Simulation summary

Calculations on rhombohedral K2Cu2IrO6 in #166 with r²SCAN yield a nearest neighbours (Cu–O) of 1.80 Å, a nearest neighbours (Ir–O) of 1.92 Å and a nearest neighbours (K–O) of 2.76 Å.
Calculations on LiPuRuRh in F-43m with r²SCAN yield a magnetisation of 0.74 T and a spin polarisation at Fermi level of 93 %.
With r²SCAN, we obtain for BaPtO3 in C2/m a r2SCAN gap without the coupling of 2.22 eV.
Calculations on trigonal La3Ni2Ru2P4 in #164 with r²SCAN yield a plasma frequency of 3.45 eV, a rms Fermi velocity of 3.63 ×10⁵ m/s, a resistivity times mean free path of 15.9 ×10⁻¹⁶ Ω m², a lowest plasma frequency of 1.12 eV, a highest plasma frequency of 4.15 eV and a resistivity times mean free path along best axis of 11.2 ×10⁻¹⁶ Ω m².
With r2SCAN+U shifted to the HSE06 gap, we obtain for hexagonal CaNiO3 in #186 a refractive index at 589 nm (across c) of 2.48 and a refractive index at 589 nm (along c) of 2.80.
Calculations on GaSI in Pca21 with r2SCAN+rVV10 yield a hole mass (along c) of 1.8 m_e, a hole mass (along a) of 2.0 m_e and a hole mass (along b) of 13 m_e.
With r²SCAN, we obtain for orthorhombic YFe6Ga6 in #71 a plasma frequency of 3.11 eV, a rms Fermi velocity of 3.59 ×10⁵ m/s, a resistivity times mean free path of 21.8 ×10⁻¹⁶ Ω m², a lowest plasma frequency of 2.56 eV, a highest plasma frequency of 3.90 eV and a resistivity times mean free path along best axis of 16.7 ×10⁻¹⁶ Ω m².
With r²SCAN, we obtain for hexagonal Sc3Mg3Pt2 in #189 a mean Bader charge (Sc) of 1.46 e, a mean Bader charge (Mg) of 0.70 e and a mean Bader charge (Pt) of -3.24 e.
Calculations on orthorhombic Sr2PtZn in #38 with r²SCAN yield an elastic constant (C11) of 69.7 GPa, an elastic constant (C12) of 26.3 GPa, an elastic constant (C13) of 26.0 GPa, an elastic constant (C22) of 59.8 GPa, an elastic constant (C23) of 28.1 GPa and an elastic constant (C33) of 51.7 GPa.
With r2SCAN+rVV10, we obtain for hexagonal Cs3In2Br9 in #194 a mean Bader charge (Cs) of 0.86 e, a mean Bader charge (In) of 1.51 e and a mean Bader charge (Br) of -0.62 e.
With r²SCAN, we obtain for orthorhombic La5Ge6 in #65 a bulk modulus of 68 GPa.
Calculations on cubic BaPd3Rh4O12 in #204 with r²SCAN yield a unscreened plasma energy of free electrons of 1.45 eV, a lowest plasmon of 20.88 eV, a sunlight absorbed by an opaque piece of 65 %, a daylight through a 10 nm film of 45 % and a mean interband ε2 from 800 to 2500 nm of 7.8.
Calculations on triclinic C8H19N2O2PS2 in #2 with r²SCAN yield a r2SCAN gap without the coupling of 4.06 eV.
With r²SCAN, we obtain for Y3Ru in Cmcm a mean interband ε2 from 800 to 2500 nm of 36.
Calculations on monoclinic GaIrSe3 in #11 with r2SCAN+rVV10 yield a field gradient Vzz (Ga) of 10.3 ×10²¹ V/m², a field gradient's asymmetry (Ga) of 0.68, a quadrupole coupling size (Ga) of 42.8 MHz and a highest NQR line (Ga) of 23.0 MHz.
With r²SCAN, we obtain for monoclinic Y2Mg3Pd2 in #12 a mean Bader charge (Y) of 1.51 e, a mean Bader charge (Mg) of 1.12 e and a mean Bader charge (Pd) of -3.11 e.